Simulation summary

When the reaction Ir(MeCp)(cod)* → Ir(cyclo[CCH2CH2CHCHCH2CH2CH])(MeCp)* + H* on Ir(111) precovered with 5.0 O per nm² (1.61 nm² cell, cod: 1,5-cyclooctadiene) is calculated with harmonic transition-state theory on rev-vdW-DF2 (remark: this method missed its lab check on clean surfaces' barriers), the decadic logarithm of the forward rate coefficient in s⁻¹ at 200 °C is 5.1, the decadic logarithm of the forward rate coefficient in s⁻¹ at 300 °C is 6.5 and the decadic logarithm of the forward rate coefficient in s⁻¹ at 400 °C is 7.5.
When the surface step SiCl2CH3* → CH3* + SiCl2* on molybdenum/silicon-terminated tetragonal MoSi2(110) is calculated with harmonic transition-state theory on r²SCAN+rVV10//rev-vdW-DF2 (remark: the same calculation in rev-vdW-DF2 missed its lab check on barriers), the decadic logarithm of the forward rate coefficient in s⁻¹ at 200 °C is -0.8, the decadic logarithm of the forward rate coefficient in s⁻¹ at 300 °C is 1.6, the decadic logarithm of the forward rate coefficient in s⁻¹ at 400 °C is 3.3 and the log10 of the reverse rate coefficient in s⁻¹ per surface site at 300 °C, for unit coverages of the reacting species is 6.2.
When splitting of CH3CO* into co-products CH3* and CO* on the (100) face of rhodium is calculated with harmonic transition-state theory on RPBE//rev-vdW-DF2, the decadic logarithm of the forward rate coefficient in s⁻¹ at 200 °C is 2.1, the decadic logarithm of the forward rate coefficient in s⁻¹ at 300 °C is 4.1, the decadic logarithm of the forward rate coefficient in s⁻¹ at 400 °C is 5.5 and the log10 of the reverse rate coefficient in s⁻¹ per surface site at 300 °C, for unit coverages of the reacting species is -0.7.
When the reaction AlH(Cp)* → Al(Cp)* + H* on Al-terminated NiAl(100) is calculated with harmonic transition-state theory on r²SCAN+rVV10//rev-vdW-DF2 (remark: the same calculation in rev-vdW-DF2 missed its lab check on barriers; an adsorbate's ring lies on the surface, and has nearly left its metal), the decadic logarithm of the forward rate coefficient in s⁻¹ at 200 °C is 6.7, the decadic logarithm of the forward rate coefficient in s⁻¹ at 300 °C is 7.9, the decadic logarithm of the forward rate coefficient in s⁻¹ at 400 °C is 8.8 and the log10 of the reverse rate coefficient in s⁻¹ per surface site at 300 °C, for unit coverages of the reacting species is 8.4.
When the elementary step SiCl2N(CH3)2* + * → N(CH3)2* + SiCl2* on Si-terminated Mo5Si3(110) is calculated with harmonic transition-state theory on rev-vdW-DF2 (remark: this method missed its lab check on barriers), the decadic logarithm of the forward rate coefficient in s⁻¹ at 200 °C is 7.8, the decadic logarithm of the forward rate coefficient in s⁻¹ at 300 °C is 8.9, the decadic logarithm of the forward rate coefficient in s⁻¹ at 400 °C is 9.7 and the log10 of the reverse rate coefficient in s⁻¹ per surface site at 300 °C, for unit coverages of the reacting species is 3.3.
When the reaction Ru(dmpd)2* → Ru(dmpd)* + dmpd* on Ru(0001) precovered with 3.8 NH per nm² (1.59 nm² cell, dmpd: 2,4-dimethylpentadienyl) is calculated with harmonic transition-state theory on optB88-vdW//rev-vdW-DF2 (remark: the same calculation in rev-vdW-DF2 missed its lab check on clean surfaces' barriers; the path may rise further; only an estimate, as no saddle converged; may be too fast, as any rise to the separated fragments isn't counted), the decadic logarithm of the forward rate coefficient in s⁻¹ at 200 °C is 8.0, the decadic logarithm of the forward rate coefficient in s⁻¹ at 300 °C is 8.7 and the decadic logarithm of the forward rate coefficient in s⁻¹ at 400 °C is 9.2.
We ran harmonic transition-state theory on RPBE//rev-vdW-DF2 on the reaction MoCp(CO)2(NO)* → MoCp(CO)(NO)* + CO* on Mo(111) (remark: an adsorbate's ring lies on the surface, and has nearly left its metal; it probably has a faster way to split) and found that its decadic logarithm of the forward rate coefficient in s⁻¹ at 200 °C is 12.5, its decadic logarithm of the forward rate coefficient in s⁻¹ at 300 °C is 12.6 and its decadic logarithm of the forward rate coefficient in s⁻¹ at 400 °C is 12.7.
We ran harmonic transition-state theory on RPBE//rev-vdW-DF2 on the W(110) surface reaction step WF6(s) + SiH3(s) → WF5(s) + SiH3F(s), with (s) denoting an adsorbed surface species (remark: an adsorbed state has a lower form, perhaps behind a barrier; DFT didn't follow the whole path) and found that its log10 of the site-normalized forward rate constant in s⁻¹ at unit coverages, 200 °C is 11.6, its log10 of the site-normalized forward rate constant in s⁻¹ at unit coverages, 300 °C is 11.8 and its log10 of the site-normalized forward rate constant in s⁻¹ at unit coverages, 400 °C is 11.9.
When CHNH2* → CHNH* + H* on the Al-terminated D0₂₃ ZrAl3(110) surface is calculated with harmonic transition-state theory on RPBE//rev-vdW-DF2, the decadic logarithm of the forward rate coefficient in s⁻¹ at 200 °C is 2.8, the decadic logarithm of the forward rate coefficient in s⁻¹ at 300 °C is 4.6, the decadic logarithm of the forward rate coefficient in s⁻¹ at 400 °C is 5.8 and the log10 of the reverse rate coefficient in s⁻¹ per surface site at 300 °C, for unit coverages of the reacting species is -0.2.
When the reaction Cu(CH3CH(CH2)CH3)* + H* → Cu* + CH3CH(CH3)CH3* on Al/Cu-terminated η2-CuAl(001) (axes b < c < a) is calculated with harmonic transition-state theory on optB88-vdW//rev-vdW-DF2 (remark: the same calculation in rev-vdW-DF2 missed its lab check on barriers; a lower minimum lies just before the saddle), the log10 of the site-normalized forward rate constant in s⁻¹ at unit coverages, 200 °C is 0.2, the log10 of the site-normalized forward rate constant in s⁻¹ at unit coverages, 300 °C is 2.5 and the log10 of the site-normalized forward rate constant in s⁻¹ at unit coverages, 400 °C is 4.1.
When the reaction HfCp(NH)Cl2* → HfCpCl2* + NH* on Hf/N-terminated HfN(100) is calculated with harmonic transition-state theory on rev-vdW-DF2 (remark: this method missed its lab check on barriers), the decadic logarithm of the forward rate coefficient in s⁻¹ at 200 °C is -3.8, the decadic logarithm of the forward rate coefficient in s⁻¹ at 300 °C is -0.9, the decadic logarithm of the forward rate coefficient in s⁻¹ at 400 °C is 1.1 and the log10 of the reverse rate coefficient in s⁻¹ per surface site at 300 °C, for unit coverages of the reacting species is 9.9.
We ran harmonic transition-state theory on rev-vdW-DF2 on the reaction CO* → C* + O* on Al-terminated γ-TiAl(110) precovered with 17.5 Al per nm² (1.37 nm² cell) (remark: this method missed its lab check on clean surfaces' barriers) and found that its decadic logarithm of the forward rate coefficient in s⁻¹ at 200 °C is 12.0, its decadic logarithm of the forward rate coefficient in s⁻¹ at 300 °C is 12.2, its decadic logarithm of the forward rate coefficient in s⁻¹ at 400 °C is 12.3, its log10 of the reverse rate coefficient in s⁻¹ per surface site at 300 °C, for unit coverages of the reacting species is -2.9 and its log10 of the reaction probability per gas-surface collision at 300 °C is 0.0.